First-principles data

DFT (r2SCAN) run on SrAu₅ (No. 155) finished: states at the Fermi level per eV per atom of its element (Sr 4d) = 0.35, states at the Fermi level per eV per atom of its element (Au 5d) = 0.064
r2SCAN+U run on Cr₂ZrO₇ (No. 58) finished: states at the Fermi level per eV per atom of its element (Cr 3d) = 0.26, states at the Fermi level per eV per atom of its element (Zr 4d) = 0.030, states at the Fermi level per eV per atom of its element (O 2p) = 0.075
DFT (r2SCAN) run on MoCrSi₄ (No. 123) finished: states at the Fermi level per eV per atom of its element (Mo 4d) = 0.12, states at the Fermi level per eV per atom of its element (Cr 3d) = 0.12, states at the Fermi level per eV per atom of its element (Si 3p) = 0.029
DFT (r2SCAN) run on SrAgAu2Al (I-4m2) finished: states at the Fermi level per eV per atom of its element (Sr 4d) = 0.31, states at the Fermi level per eV per atom of its element (Ag 4d) = 0.043, states at the Fermi level per eV per atom of its element (Au 5d) = 0.071, states at the Fermi level per eV per atom of its element (Al 3p) = 0.58
DFT (r2SCAN) run on Zr₃SnS (No. 62) finished: states at the Fermi level per eV per atom of its element (Zr 4d) = 0.58, states at the Fermi level per eV per atom of its element (Sn 5s) = 0.007, states at the Fermi level per eV per atom of its element (Sn 5p) = 0.074, states at the Fermi level per eV per atom of its element (S 3p) = 0.054
DFT (r2SCAN) run on Zr6PdC4 (Cmcm) finished: states at the Fermi level per eV per atom of its element (Zr 4d) = 0.42, states at the Fermi level per eV per atom of its element (Pd 4d) = 0.17, states at the Fermi level per eV per atom of its element (C 2p) = 0.093
DFT (r2SCAN) run on Sr₃NiZn₃ (No. 12) finished: states at the Fermi level per eV per atom of its element (Sr 4d) = 0.77, states at the Fermi level per eV per atom of its element (Ni 3d) = 0.48, states at the Fermi level per eV per atom of its element (Zn 3d) = 0.006
DFT (r2SCAN) run on LaPdAl4Ge2 (R-3m) finished: states at the Fermi level per eV per atom of its element (La 5d) = 0.28, states at the Fermi level per eV per atom of its element (La 4f) = 0.054, states at the Fermi level per eV per atom of its element (Pd 4d) = 0.072, states at the Fermi level per eV per atom of its element (Al 3p) = 0.16, states at the Fermi level per eV per atom of its element (Ge 4s) = 0.006, states at the Fermi level per eV per atom of its element (Ge 4p) = 0.15
r2SCAN+rVV10 run on La₄ZrAs₅ (No. 79) finished: states at the Fermi level per eV per atom of its element (La 5d) = 0.30, states at the Fermi level per eV per atom of its element (La 4f) = 0.048, states at the Fermi level per eV per atom of its element (Zr 4d) = 0.51, states at the Fermi level per eV per atom of its element (As 4s) = 0.002, states at the Fermi level per eV per atom of its element (As 4p) = 0.081
DFT (r2SCAN) run on RhZn₂In (No. 139) finished: states at the Fermi level per eV per atom of its element (Rh 4d) = 0.42, states at the Fermi level per eV per atom of its element (Zn 3d) = 0.005, states at the Fermi level per eV per atom of its element (In 5s) = 0.10, states at the Fermi level per eV per atom of its element (In 5p) = 0.26
DFT (r2SCAN) run on HfPdSi (P21/m) finished: states at the Fermi level per eV per atom of its element (Hf 5d) = 0.43, states at the Fermi level per eV per atom of its element (Pd 4d) = 0.13, states at the Fermi level per eV per atom of its element (Si 3p) = 0.10
DFT (r2SCAN) run on Pt₂TiSn (No. 63) finished: states at the Fermi level per eV per atom of its element (Pt 5d) = 0.23, states at the Fermi level per eV per atom of its element (Ti 3d) = 0.86, states at the Fermi level per eV per atom of its element (Sn 5s) = 0.059, states at the Fermi level per eV per atom of its element (Sn 5p) = 0.27
DFT (r2SCAN) run on Li₁₅Ta₁₆O₄₈ (No. 146) finished: states at the Fermi level per eV per atom of its element (Ta 5d) = 0.012, states at the Fermi level per eV per atom of its element (O 2p) = 0.28
DFT (r2SCAN) run on NiCu₆Zn₅ (No. 71) finished: states at the Fermi level per eV per atom of its element (Ni 3d) = 0.61, states at the Fermi level per eV per atom of its element (Cu 3d) = 0.081, states at the Fermi level per eV per atom of its element (Zn 3d) = 0.007
DFT (r2SCAN) run on BaTiCuAs₂ (No. 119) finished: states at the Fermi level per eV per atom of its element (Ba 5d) = 0.56, states at the Fermi level per eV per atom of its element (Ti 3d) = 1.86, states at the Fermi level per eV per atom of its element (Cu 3d) = 0.078, states at the Fermi level per eV per atom of its element (As 4s) = 0.011, states at the Fermi level per eV per atom of its element (As 4p) = 0.11
DFT (r2SCAN) run on RhAu2In2Bi2 (C2/m) finished: states at the Fermi level per eV per atom of its element (Rh 4d) = 0.51, states at the Fermi level per eV per atom of its element (Au 5d) = 0.089, states at the Fermi level per eV per atom of its element (In 5s) = 0.11, states at the Fermi level per eV per atom of its element (In 5p) = 0.28, states at the Fermi level per eV per atom of its element (Bi 6s) = 0.045, states at the Fermi level per eV per atom of its element (Bi 6p) = 0.42